crystal, space group, case, functional, remark, result
zinc monoxide, -, "Pt atom occupying a Zn lattice site (PtZn), 1×10²⁰ defects per cm³ in the -1 charge state, 1 unpaired spin each, Pt displaced from the lattice site, without phonon-carrier scattering", HSE06 (partly with r2SCAN force constants) + T-matrix and Boltzmann transport, the same calculation in r2SCAN missed its lab check on dopants that give free carriers; leaves out scattering by the defect's spin or reorientation; the longest shear waves are probably too slow, mean phonon-defect scattering rate at 0.5 THz (mass perturbation only) 0.046 ns⁻¹; mean phonon-defect scattering rate at 1 THz (mass perturbation only) 0.90 ns⁻¹
amorphous indium-zinc oxide (1:5 In:Zn), -, "In atom (with a share of the trapped electrons; neighbours O at 2.14, 2.17, 2.22 and 2.37 Å; nearest metal Zn at 2.55 Å; 3.0 Å from the defect) at an O vacancy holding one H (charge -1; as H on metal; the missing O was bonded to 4 Zn; nearest metals Zn at 1.9 Å, Zn at 1.9 Å, Zn at 2.0 Å, Zn at 2.5 Å and In at 3.0 Å)", LAK on r2SCAN geometries, "such values missed their lab check, which had only other elements; a learned potential made the glass; it may ionize in a larger cell; metals trap two of the electrons, and in HSE06 such forms are almost never as stable as charge +1", indium-115 quadrupolar coupling C_Q -312 MHz; asymmetry parameter of the nuclear quadrupole interaction 0.31
silyl-transfer reaction Nb(CH3)3Cl2 + Si2H6 → Nb(SiH3)(CH3)2Cl2 + SiH3CH3 in the gas phase, -, -, ωB97M-V//ωB97X-D3(BJ), -, Eckart-barrier tunneling enhancement factor at the highest saddle point at 100 °C 1; Eckart-barrier tunneling enhancement factor at the highest saddle point at 200 °C 1; Eckart-barrier tunneling enhancement factor at the highest saddle point at 300 °C 1; Eckart-barrier tunneling enhancement factor at the highest saddle point at 400 °C 1
adsorbed Ru(CO)5 on Ru(0001) with preadsorbed O at 10.1 atoms/nm², -, lateral cell area: 1.59 nm², optB88-vdW//rev-vdW-DF2, the same calculation in rev-vdW-DF2 missed its lab check on clean surfaces; an adsorbed state may be short-lived, ΔE_ads (negative for stable adsorption) -2.18 eV
monoclinic HfO2, P21/c, "In on Hf's site next to Ti on Hf's site, in its lowest form at each charge", DFT-HSE06, not checked against measurements, "algebraically smallest eigenvalue of P_ij, the elastic dipole tensor, in the -1 charge state with E_F at the valence-band edge (positive if the crystal expands) -6.4 eV; intermediate principal double-force moment of the defect (elastic dipole, positive = expansive), charge -1, Fermi level at the top of the valence band -1.6 eV; maximum eigenvalue of the elastic dipole tensor P_ij for q = -1 and E_F = E_VBM (positive = expansive) 1.3 eV"
aluminium nitride, -, "N self-interstitial paired with a Sc atom occupying an Al lattice site (N_{i}–Sc_{Al}), charge -3, Cs symmetry, atom: the defect's N, with 5 Al, 1 Sc and 3 N as neighbours", DFT-r2SCAN, -, Einstein frequency along the stiffest axis (all other atoms fixed) 771 cm⁻¹; Einstein wavenumber along the intermediate principal axis (all other atoms fixed) 692 cm⁻¹; Einstein wavenumber along the softest principal axis (all other atoms fixed) 615 cm⁻¹
rutile titanium(IV) oxide, -, "Cr atom occupying a Ti lattice site (CrTi), total magnetization (μB): 1 for q = +1, 2 for q = 0", DD-r2SCAN, depends on the cell's size, (+1/0) CTL above the VBM 0.79 eV; (+1/0) CTL below the CBM 2.68 eV
(001) palladium monosilicide surface, No. 62, "MnP structure type, b < a < c setting, 18.4 Å thick slab, 1×1 relaxation cell, cut across an interplanar spacing of 0.89 Å, both faces Si-terminated, for the Si atom 2.01 Å beneath the outermost atom", DFT-r2SCAN, -, outward displacement from the ideal bulk position 0.06 Å; lateral atomic relaxation from the bulk-truncated position 0.03 Å; Bader charge 0.70 e; minimum Si-Pd distance 2.415 Å
Ge_2O≡Ge dangling bond near the Ge(001)/SiO2 interface, -, "0.6 Å into the Ge from interface 1, total charge 0, reaction: Ge• + HF → Ge-F + H", r2SCAN+rVV10, one path at one site in one model; not checked against measurements, E(separated products) − E(separated reactants) 0.87 eV
"H_O (one H in an O vacancy) in amorphous In2O3, modelled in 150-atom cells", -, "-1 charge state, H coordinated by three In (1.87, 1.97, 2.43 Å) and 2.44 Å from the closest O", DFT-r2SCAN, a learned potential made the glass; this method's wavenumbers just missed their lab check, highest H vibrational frequency in the harmonic approximation 1496 cm⁻¹; Bader net charge on hydrogen -0.48 e
the gas-phase reaction MoO2Br2 + Si(OH)3(Si(OH)3) → MoO2(Si(OH)3)Br + SiBr(OH)3, -, "second reactant: a molecular model of an oxygen vacancy, which is an Si-Si bond; surface modeled: silica", ωB97M-V//ωB97X-D3(BJ), "not checked against measurements; a species has a lower, rearranged form", enthalpy change of the reaction at 298 K -2.5 kJ/mol; molar Gibbs energy change on reaction at 100 °C and a pressure of 1 bar -10.9 kJ/mol; molar Gibbs energy change on reaction at 200 °C and a pressure of 1 bar -12.9 kJ/mol; molar Gibbs energy change on reaction at 300 °C and a pressure of 1 bar -14.9 kJ/mol; molar Gibbs energy change on reaction at 400 °C and a pressure of 1 bar -16.8 kJ/mol
α-cristobalite SiO2(101) surface with 4.9 single silanol groups/nm², -, "reaction O-BMe2* + NH3 → O-BMe(NH2)* + CH4 (co-reactant's ligand exchange; following O-H* + BMe3 → O-BMe2* + CH4; the grafted B is bonded to one O of the surface), lateral cell size 1.63 nm²", r2SCAN+rVV10, this method missed its lab check on barriers, energy barrier relative to the adsorbed reactants 1.56 eV; barrier height measured from the separated reactants 0.58 eV; back-reaction barrier from the surface-bound products 2.04 eV
slab of Si(111) whose top-layer atoms are each capped with one H, -, "etch step (*Si)3Si(OCH3) + HF(g) → (*Si)2SiF(OCH3) + *SiH (HF breaking the Si-Si back bond), 1.15 nm² slab model", r2SCAN+rVV10, -, ΔZPE‡ (relative to the adsorbed state) -0.16 eV; ΔZPE (separated reactants → TS) -0.08 eV; zero-point contribution to the adsorption energy of the reactant 0.08 eV; ΔZPE_rxn (separated reactants → product) 0.03 eV
amorphous Ga-Zn oxide (Ga:Zn = 5:1), -, "O atom (bonded to 2 Ga and 1 Zn; 2.39 Å from the defect) at interstitial H (charge +1; as a hydroxyl; nearest metals Ga at 2.4 Å, Ga at 2.4 Å, Ga at 2.4 Å, Ga at 2.5 Å and Ga at 2.9 Å)", DFT-r2SCAN, such values missed their lab check; a learned potential made the glass, ¹⁷O quadrupole coupling constant (C_Q) 5.68 MHz; asymmetry parameter of the nuclear quadrupole interaction 0.62
layered hexagonal (held flat) Al0.75Sc0.25N with As on 8.33% of the anion sites, -, "stress-free, one quasi-random Al36Sc12N44As4 cell", DFT (LDA), not checked against measurements, E − E_wz 187.9 meV per formula unit
elementary step SiH2I2* → SiH2I* + I* on CoSi2(111) (Si termination) with CO pre-adsorbed at 3.6 per nm², -, lateral cell area: 1.12 nm², harmonic transition-state theory on RPBE//rev-vdW-DF2, any barrier to entering the layer is left out, "log10 of the reactive sticking probability at 300 °C, assuming no blocking by the layer -12.4"